| compound | case | theory | result |
|---|---|---|---|
| transition state for H<sub>2</sub>O + Si(CH<sub>3</sub>)(OSiH<sub>3</sub>)<sub>3</sub> → CH<sub>4</sub> + Si(OH)(OSiH<sub>3</sub>)<sub>3</sub> in the gas phase | singlet path; second reactant: a molecular model of a methyl; surface modeled: a low-k organosilicate | ωB97X-D3(BJ) | Si-O distance (forming bond) 1.87 Å; Si-O Mayer bond order (forming bond) 0.79 |
| third transition state in the aqueous cleavage of the Si-O bond of Si(OH)2F-OSiH3 (a cluster model of SiO2) by two HF | 3 further explicit waters, etchant at 1 mol/L, its parts already together, associative path; at this point: Si-O breaks and H transfer | B3LYP-D4/C-PCM | Si-O distance (bond to the leaving group) 2.244 Å; magnitude of the imaginary frequency 149 cm-1 |
| third activated complex of the reaction in which HF splits the silicon–oxygen bond of SiF<sub>3</sub>-OSi(OH)<sub>3</sub> (a cluster mimicking SiO<sub>2</sub>) in aqueous solution | 3 further explicit waters, etchant at 1 mol/L, associative path; at this point: H transfer | B3LYP-D4/C-PCM | Si-O distance (bond to the leaving group) 1.819 Å; magnitude of the imaginary frequency 476 cm-1 |
| third intermediate in the aqueous cleavage of the Si-O bond of Si(OSiH3)3-OH (a cluster model of SiO2) by NH3 | 3 further explicit waters, etchant at 1 mol/L, associative path; at this point: adduct | B3LYP-D4/C-PCM | Si-O distance (bond to the leaving group) 1.986 Å; Si-N distance (new bond) 1.971 Å; angle between the new bond and the bond to the leaving group 84 degrees |
| third intermediate in the aqueous cleavage of the Si-O bond of SiF3-OSi(CH3)3 (a cluster model of a silylated oxide or low-k film) by water (helped by H3PO4) | 3 further explicit waters, etchant at 1 mol/L, associative path; at this point: adduct | B3LYP-D4/C-PCM | Si-O distance (bond to the leaving group) 1.863 Å |
| second transition state in the aqueous cleavage of the Si-O bond of Si(OH)2F-OSi(OH)3 (a cluster model of SiO2) by HF with HCl | 3 further explicit waters, etchant at 1 mol/L, its parts already together, associative path; at this point: H transfer | B3LYP-D4/C-PCM | Si-O distance (bond to the leaving group) 1.823 Å; magnitude of the imaginary frequency 471 cm-1 |
| second transition state in the aqueous cleavage of the Si-O bond of SiF3-OB(OH)2 (a cluster model of borosilicate glass) by water (helped by H3PO4) | 3 further explicit waters, etchant at 1 mol/L, associative path; at this point: H transfer | B3LYP-D4/C-PCM | Si-O distance (bond to the leaving group) 1.653 Å; magnitude of the imaginary frequency 522 cm-1 |
| first intermediate in the aqueous cleavage of the Si-O bond of Si(OSiH3)2F-OSiH3 (a cluster model of SiO2) by F⁻ | 3 further explicit waters, etchant at 1 mol/L, associative path; at this point: adduct | B3LYP-D4/C-PCM | Si-O distance (bond to the leaving group) 1.675 Å |
| the intermediate in the aqueous cleavage of the Si-O bond of Si(OSiH3)2(SiH3)-OSiH3 (a cluster model of silicon's native oxide) by HF | 3 further explicit waters, etchant at 1 mol/L, associative path; at this point: adduct | B3LYP-D4/C-PCM | Si-O distance (bond to the leaving group) 1.832 Å; Si-F distance (new bond) 1.754 Å; angle between the new bond and the bond to the leaving group 180 degrees |
| first transition state (TS1) of Si–O bond cleavage by H2O, assisted by H<sub>2</sub>SO<sub>4</sub>, in the Si(OH)F<sub>2</sub>-OSiH<sub>3</sub> cluster model of SiO<sub>2</sub> in water | 3 further explicit waters, etchant at 1 mol/L, its parts already together, associative path; at this point: Si-O forms | B3LYP-D4/C-PCM | Si-O distance (bond to the leaving group) 1.639 Å; magnitude of the imaginary frequency 154 cm-1; Si-O distance (forming bond) 2.251 Å; angle between the forming bond and the bond to the leaving group 80 degrees |
| second intermediate in the aqueous cleavage of the Si-O bond of Si(NH2)3-OSiH3 (a cluster model of silicon oxynitride) by water (helped by H3PO4) | 3 further explicit waters, etchant at 1 mol/L, associative path; at this point: adduct | B3LYP-D4/C-PCM | Si-O distance (bond to the leaving group) 1.696 Å |
| first transition state in the aqueous cleavage of the Si-O bond of Si(OH)2F-OSi(OH)3 (a cluster model of SiO2) by HF2⁻ with NH4⁺ | 3 further explicit waters, etchant at 1 mol/L, its parts already together, associative path; at this point: Si-F forms | B3LYP-D4/C-PCM | Si-O distance (bond to the leaving group) 1.626 Å; magnitude of the imaginary frequency 179 cm-1; Si-F distance (forming bond) 2.287 Å; angle between the forming bond and the bond to the leaving group 83 degrees |
| the first transition state in the aqueous cleavage of the Si-O bond of Si(OSi(OH)3)(OH)2-OSi(OH)3 (a cluster model of SiO2) by water | 3 further explicit waters, in pure water, associative path; at this point: Si-O forms and 2 H transfers | B3LYP-D4/C-PCM | Si-O distance (bond to the leaving group) 1.686 Å; magnitude of the imaginary frequency 571 cm-1; Si-O distance (forming bond) 1.822 Å; angle between the forming bond and the bond to the leaving group 88 degrees |
| first transition state for Si–O bond cleavage in Si(OH)<sub>3</sub>-OSi(OH)<sub>3</sub> (SiO<sub>2</sub> cluster model) by NH<sub>3</sub> in water | 3 further explicit waters, etchant at 1 mol/L, associative path; at this point: Si-N forms | B3LYP-D4/C-PCM | Si-O distance (bond to the leaving group) 1.631 Å; magnitude of the imaginary frequency 187 cm-1; Si-N distance (forming bond) 2.399 Å; angle between the forming bond and the bond to the leaving group 81 degrees |
| second intermediate in the aqueous cleavage of the Si-O bond of Si(CH2Cl)(OH)2-OSiH3 (a cluster model of a low-k film or a silane's monolayer) by HF | 3 further explicit waters, etchant at 1 mol/L, associative path; at this point: adduct | B3LYP-D4/C-PCM | Si-O distance (bond to the leaving group) 1.934 Å; Si-F distance (new bond) 1.702 Å; angle between the new bond and the bond to the leaving group 176 degrees |
| the second intermediate in the aqueous cleavage of the Si-O bond of Si(OH)3-OAs(OH)2 (a cluster model of arsenic-doped oxide) by HF with H3O⁺ | 3 further explicit waters, etchant at 1 mol/L, its parts already together, associative path; at this point: adduct | B3LYP-D4/C-PCM | Si-O distance (bond to the leaving group) 1.775 Å; Si-F distance (new bond) 1.734 Å; angle between the new bond and the bond to the leaving group 178 degrees |
| second transition state in the aqueous cleavage of the Si-O bond of Si(CH2Cl)(OH)2-OSiH3 (a cluster model of a low-k film or a silane's monolayer) by HF with H3O⁺ | 3 further explicit waters, etchant at 1 mol/L, its parts already together, associative path; at this point: H transfer | B3LYP-D4/C-PCM | Si-O distance (bond to the leaving group) 1.821 Å; magnitude of the imaginary frequency 488 cm-1 |
| the second transition state in the aqueous cleavage of the Si-O bond of Si(OH)F2-OH by OH⁻ | 3 further explicit waters, etchant at 1 mol/L, associative path; at this point: Si-O breaks and 2 H transfers | B3LYP-D4/C-PCM | Si-O distance (bond to the leaving group) 2.196 Å; magnitude of the imaginary frequency 186 cm-1 |
| intermediate in the aqueous cleavage of the Si-O bond of Si(CH3)2F-OSiH3 (a cluster model of a low-k organosilicate) by HF | 3 further explicit waters, etchant at 1 mol/L, associative path; at this point: adduct | B3LYP-D4/C-PCM | Si-O distance (bond to the leaving group) 1.708 Å |
| the second transition state in the aqueous cleavage of the Si-O bond of Si(OH)3-OGe(OH)3 (a cluster model of SiGe's oxide) by F⁻ | 3 further explicit waters, etchant at 1 mol/L, associative path; at this point: Si-O breaks | B3LYP-D4/C-PCM | Si-O distance (bond to the leaving group) 2.317 Å; magnitude of the imaginary frequency 152 cm-1 |
| the intermediate in the aqueous cleavage of the Si-O bond of Si(CH3)2F-OSiH3 (a cluster model of a low-k organosilicate) by F⁻ | 3 further explicit waters, etchant at 1 mol/L, associative path; at this point: adduct | B3LYP-D4/C-PCM | Si-O distance (bond to the leaving group) 1.681 Å |
| second intermediate in the aqueous cleavage of the Si-O bond of SiF3-OGe(OH)3 (a cluster model of SiGe's oxide) by H3PO4 | 3 further explicit waters, etchant at 1 mol/L, associative path; at this point: adduct | B3LYP-D4/C-PCM | Si-O distance (bond to the leaving group) 1.723 Å |
| second intermediate in the aqueous cleavage of the Si-O bond of Si(OH)3-OSiH3 (a cluster model of SiO2) by HF2⁻ with NH4⁺ | 3 further explicit waters, etchant at 1 mol/L, its parts already together, associative path; at this point: adduct | B3LYP-D4/C-PCM | Si-O distance (bond to the leaving group) 1.916 Å; Si-F distance (new bond) 1.686 Å; angle between the new bond and the bond to the leaving group 178 degrees |
| intermediate in the aqueous cleavage of the Si-O bond of Si(OH)-O at a corner of the prism Si6O9, on the edge between its two triangles, whose other corners bear H (a cluster model of SiO2) by OH⁻ | 3 further explicit waters, etchant at 1 mol/L, associative path; at this point: adduct | B3LYP-D4/C-PCM | Si-O distance (bond to the leaving group) 1.690 Å |